First-principles data

InAlPSb [R3m, No. 160] was studied in DFT (PBE), where its volume per atom equals 28.2 Å3/atom. Ta2VCN2 [P3m1] was studied in MS2, where its DOS within ~0.2 eV of E_F equals 0.471 states/eV per atom. Within DFT (PBEsol), Co2Ni3Al5 [Cmmm, No. 65] is found to have an E_f of -0.64 eV/atom. Within PBE+U, MgGd6Si2S14 [P3] is found to have a magnetization M of 1.83 μB per atom.